DFT results

DFT (PBEsol) gives cesium scandium telluride (CsScTe$_2$) (space group P6$_3$/mmc, no. 194) a formation energy from the elements of -1.24 eV per atom.
BEEF-vdW gives LiO8 (space group C2/m) a formation energy from the elements of -0.29 eV per atom.
DFT (PBEsol) predicts that vanadium tungsten nitride (V$_5$WN$_6$) (space group P$\bar{6}$2m, no. 189) has a formation energy from the elements of -1.28 eV per atom.
SCAN predicts that lead titanium hafnium oxide (Pb$_2$TiHfO$_6$) (space group P4mm, no. 99) (remark: doubtful: it includes the strain energy of another functional's geometry) has a formation energy from the elements of -2.69 eV per atom.
DFT (LDA) gives Sr2Ca2Sb2S (space group I4/mmm) a formation energy from the elements of -1.43 eV per atom.
DFT (LDA) gives cesium gold carbide (CsAuC$_2$) (space group P4/mmm, no. 123) a formation energy from the elements of 0.35 eV per atom.
DFT (PBEsol) predicts that CuGe$_2$As$_3$ (space group Cc, no. 9) has a formation energy from the elements of -0.01 eV per atom.
MACE-MPA-0 (machine-learned potential) predicts that Al3BN3Sb (space group P3m1) has a formation energy from the elements of -0.63 eV per atom.
DFT (PBEsol) gives intermetallic AuInSn$_2$ (space group P4/mmm, no. 123) a formation energy from the elements of -0.07 eV per atom.
MACE-MPA-0 (machine-learned potential) predicts that cesium gadolinium oxide (CsGdO$_2$) (space group P6$_3$/mmc, no. 194) has a formation energy from the elements of -2.71 eV per atom.
DFT (LDA) gives NaZnAs (space group P-6m2) a formation energy from the elements of -0.35 eV per atom.
hybrid DFT (HSE06) gives tulameenite (CuPt$_2$Fe) a formation energy from the elements of -0.40 eV per atom.